Calculated properties

## P-for-Si substitution in the near-interface region of SiO$_2$ on polar-oriented 4H-SiC, depth 3.2 Å in the 4H-SiC, SiO$_2$ on Si-face (0001), interface 1
TASK results
remark: one site in one model; shallow levels aren't counted
equilibrium defect charge for any Fermi-level position in the band gap of 4H-SiC: 1 e